Calculated properties

With r²SCAN, we obtain for an H interstitial in amorphous In-Ga-Sn-Zn-O with atomic ratio In:Ga:Sn:Zn = 2:1:1:2 (average for O sites with 1 Ga, 1 Sn and 1 Zn nearest neighbors) (remark: a learned potential made the glass; not checked against measurements) an energy relative to the average O site (charge +1) of 0.05 eV.